r2SCAN gives an In atom (bonded to 5 O; 3.55 Å from the defect) at interstitial H (charge -1; as a hydroxyl; nearest metals Zn at 2.3 Å, Ga at 2.3 Å, In at 2.6 Å, Ga at 2.7 Å and Ga at 3.2 Å) in amorphous-phase InGaZnO₄ (remark: such values missed their lab check, which had only other elements; a learned potential made the glass; it may ionize in a larger cell; metals trap two of the electrons, and in HSE06 such forms are almost never as stable as charge +1; includes a lasting rearrangement of the glass) a ¹¹⁵In C_Q of 251 MHz and an electric field gradient asymmetry parameter of 0.77.